First-principles data

1. trigonal W2S2SeTe (P3m1, #156), neutral V_S defect (site 3 of 4), relative to the pure elements, supercell of 36 atoms: MACE-MPA-0 (machine-learned potential) (remark: doubtful: it includes the strain energy of another functional's geometry) formation energy 3.0 eV